binary-encounter-Bethe (BEB) theory on Hartree-Fock orbitals with an ωB97M-V threshold predicts that gaseous GaCl3(thf) (name: trichloro(tetrahydrofuran)gallium) (remark: not checked against measurements) has a total electron-impact ionization cross section at 100 eV of 21.5 Å², a total electron-impact ionization cross section at 200 eV of 17.4 Å², a total electron-impact ionization cross section at 500 eV of 10.4 Å² and a total electron-impact ionization cross section at 1000 eV of 6.40 Å².
binary-encounter-Bethe (BEB) theory on Hartree-Fock orbitals with an ωB97M-V threshold predicts that gaseous ScCl2(OEt) (name: dichloro(ethoxo)scandium) (remark: not checked against measurements; Hartree-Fock's electronic state may differ from DFT's) has a total electron-impact ionization cross section at 100 eV of 15.5 Å², a total electron-impact ionization cross section at 200 eV of 12.4 Å², a total electron-impact ionization cross section at 500 eV of 7.34 Å² and a total electron-impact ionization cross section at 1000 eV of 4.46 Å².